{"formula": "In2Ga5P3Sb4", "sg": "No. 8", "case": "N_P (next to 4 In), 1 in 9", "xc": "r2SCAN", "lattice constant a [Å]": 7.266, "lattice constant b [Å]": 4.191, "lattice constant c [Å]": 24.09, "mean distance from the doped site to its 4 nearest neighbours [Å]": 2.249, "change in volume per atom [%]": -2.217}
{"formula": "kieserite-type H2NiSeO5", "case": "neutral V_O (next to 2 H), 36-atom cell", "xc": "PBEsol", "net spin moment of the cell [μB]": 8.001, "largest spin moment on one atom [μB]": 1.573, "median energy of the optical transitions [eV]": 6.220}
{"formula": "CoPtNi3", "sg": "R3m", "case": "(11-20) surface, 3.9 Å film", "xc": "PBEsol", "mean distance to the nearest neighbour [Å]": 2.353, "distance between the film's outermost nuclei [Å]": 2.724, "shortest distance between two atoms [Å]": 2.177}
{"formula": "Pd4Zn2GaSn", "sg": "No. 123", "case": "neutral Ga_Zn (14-fold site), 32-atom cell", "xc": "r2SCAN", "remark": "doubtful: the average over energy may be far from the value at the Fermi level itself, and can even change the other way", "density of states within about 0.4 eV of the Fermi level [states/eV per atom]": 0.357}
{"formula": "RuCoNi", "sg": "No. 107", "xc": "PBEsol", "elastic constant C12 [GPa]": 135.2, "elastic constant C13 [GPa]": 199.8, "elastic constant C33 [GPa]": 340.4, "elastic constant C44 [GPa]": 188.9, "largest spin moment on one atom [μB]": 0.839, "Poisson's ratio (Hill average)": 0.270}
{"formula": "Pb4O2SBr2", "sg": "No. 12", "case": "(010) surface plane, 4.1 Å film", "xc": "HISS", "electron affinity [eV]": 2.56}
{"formula": "Fr2ScInBr6", "sg": "No. 225", "case": "Zn_In, 1 in 4", "xc": "r2SCAN", "net spin moment of the cell [μB]": 1.001, "largest spin moment on one atom [μB]": 0.388}
{"formula": "NaInSe2", "sg": "No. 166", "case": "Pb_In, 1 in 7", "xc": "r2SCAN", "substitution energy [eV]": 1.19}
{"formula": "Sn3Si4Ge7", "sg": "No. 44", "case": "neutral Si_Sn (site 1 of 3), 28-atom cell, from the pure elements", "xc": "optB88-vdW", "remark": "doubtful: it includes the strain energy of another functional's geometry", "formation energy [eV]": -0.40}
{"formula": "TaPt", "sg": "P4/mmm", "xc": "HSE06", "density of states within about 0.2 eV of the Fermi level [states/eV per atom]": 0.398, "mean Fermi velocity [10⁵ m/s]": 8.084}
{"formula": "Ti2MoSi2", "sg": "P4/mbm", "case": "neutral Mo vacancy, 40-atom cell", "xc": "PBEsol", "density of states within about 0.4 eV of the Fermi level [states/eV per atom]": 0.531}
{"formula": "MgYAu4Al2", "sg": "No. 166", "case": "neutral V_Mg, 32-atom cell, from the pure elements", "xc": "SCAN+rVV10", "remark": "doubtful: it includes the strain energy of another functional's geometry", "formation energy [eV]": 1.36}
{"formula": "Sr2Zn3O5", "case": "(010) film, about 8 Å thick (on the ordered crystal's own axes), with Hg for the outermost Zn", "xc": "HSE06", "calculated smallest direct gap [eV]": 2.072}
{"formula": "Ta2W2Se5Te3", "sg": "P1", "case": "neutral W vacancy (next to 3 Se and 3 Te), 24-atom cell", "xc": "v2-sregTM", "density of states within about 0.4 eV of the Fermi level [states/eV per atom]": 0.377}
{"formula": "Mg3Sc2SiO8", "sg": "No. 8", "xc": "r2SCAN", "volume [Å³/atom]": 10.9}
{"formula": "Ti2CoIn", "sg": "No. 12", "case": "(100) surface plane, 18.5 Å film", "xc": "r2SCAN", "calculated band gap [eV]": 0.00}